{"compound": "bare (-111) surface of monoclinic HfO2", "system": "Cl atom (bonded to 2 Hf of the surface) of reacted SiMeCl3 (split into CH3Cl2Si (on Hf and O) and Cl (on Hf)), coverage 0.76 per nm²", "method": "r2SCAN on r2SCAN+rVV10 geometries", "remark": "other products may be lower", "ground-state Bader charge of Cl [e]": -0.72, "net Bader charge of the core-ionized chlorine atom, core-hole charge included [e]": 0.01, "number of electrons gained by the adsorbate on core-hole formation from Bader analysis, which overestimates the charge transfer": 0.23}